DFT results

β-Si$_3$N$_4$(0001) with mixed NH$_2$ (6.0 per nm²) and NH (6.0 per nm²) termination, reaction N-H* + SiH(NMe2)3 → N-SiH(NMe2)2* + HNMe2 (first ligand exchange), surface cell area 1.50 nm² | HSE06-D3(BJ)//r2SCAN+rVV10 (remark: not checked against measurements) | adsorption energy before reaction (negative if bound) -0.68 eV | overall reaction energy, from separated reactants to separated products -0.61 eV | E$_{rxn}$ with the gaseous product still adsorbed, relative to the separated reactants -0.98 eV | energy cost of desorbing the gaseous product from the surface 0.37 eV
Si(100)(2×1)-H, one H atop each dimer atom, etch step (*Si)Si(OH)3 + HF(g) → *SiH + SiF(OH)3(g) (HF breaking the last Si-Si back bond; once the site has reacted with 2 H2O), surface unit cell of 1.18 nm² | ωB97M-V//r2SCAN+rVV10 (remark: not checked against measurements) | adsorption energy before reaction (negative if bound) -0.44 eV | net reaction energy including product desorption, relative to the separated reactants -1.52 eV | energy change from the separated reactants to the products as adsorbed, desorption not included -1.99 eV | desorption energy of the gaseous reaction product 0.47 eV
δ-ZnCl2(100), ligand transfer Cl* + HCOOH → HCOO* + HCl, which hands HCOO to a top Zn atom (originally bonded to 4 Cl), 1.82 nm² cell | r2SCAN+rVV10 (remark: not checked against measurements) | adsorption energy before reaction (negative if bound) -0.50 eV | net reaction energy including product desorption, relative to the separated reactants 0.20 eV | energy change from the separated reactants to the products as adsorbed, desorption not included -0.06 eV | desorption energy of the gaseous reaction product 0.26 eV
amorphous SiO2 with 4.1 F per nm², etch step (*O)2SiF2 + Cl(g) → (*O)SiClF2 + *O• (Cl• breaking the Si-O back bond, from the Si side; once the site has reacted with 1 HF), at a site where one Si atom starts bonded to F at 1.56, F at 1.57, O at 1.60, O at 1.60 Å, 1.45 nm² cell | ωB97M-V//r2SCAN+rVV10 with a CCSD(T) cluster correction (remark: not checked against measurements; one patch of a glass that a learned potential made; one site of one small amorphous model; the surface is metastable, as it has a lower form; without the halogen atom's spin-orbit coupling) | adsorption energy before reaction (negative if bound) -0.16 eV | reaction energy from the separated reactants to the product 1.39 eV